DFT results

Crystal  System  Theory  Remark  Result
reaction Ru(dmbd)(CO)3* → Ru(CO)3* + dmbd* on Ru(10-11)  dmbd: 2,3-dimethylbutadiene  harmonic transition-state theory on rev-vdW-DF2  this method missed its lab check on barriers; it probably has a faster way to split; only an estimate, as no saddle converged  log10 of the forward rate constant in s⁻¹ (200 °C) 8.5; log10 of the forward rate constant in s⁻¹ (300 °C) 9.6; log10 of the forward rate constant in s⁻¹ (400 °C) 10.4; log10 of the reaction probability per collision from the gas (300 °C) 0.0
reaction Si(CH3)2(N(CH3)2)* → N(CH3)2* + Si(CH3)2* on Mo(110)  -  harmonic transition-state theory on r²SCAN+rVV10//rev-vdW-DF2  the same calculation in rev-vdW-DF2 missed its lab check on barriers  log10 of the forward rate constant in s⁻¹ (200 °C) 6.1; log10 of the forward rate constant in s⁻¹ (300 °C) 7.5; log10 of the forward rate constant in s⁻¹ (400 °C) 8.4; log10 of the backward rate constant in s⁻¹ (300 °C, per site at unit coverages) 4.9
cyclo[C(CHC)CCCHCH]_ad → CCHCHC(C)CHC_ad on the (211) surface of Rh  -  harmonic transition-state theory on optB88-vdW//rev-vdW-DF2  the same calculation in rev-vdW-DF2 missed its lab check on barriers  log10 of the forward rate constant in s⁻¹ (200 °C) 7.9; log10 of the forward rate constant in s⁻¹ (300 °C) 8.8; log10 of the forward rate constant in s⁻¹ (400 °C) 9.5; log10 of the backward rate constant in s⁻¹ (300 °C) 5.3